{"formula": "monoclinic HfO2", "sg": "P21/c", "case": "Br on O's site, on the O site with 3 Hf neighbours at a mean 2.08 Å, net spin 0 μB at charge +1 and 1 μB at charge 0", "xc": "DFT-r2SCAN", "remark": "the host also self-traps holes; such values missed their lab check", "PL band width W(0 K) for hole capture by the 0 state [eV]": 0.50}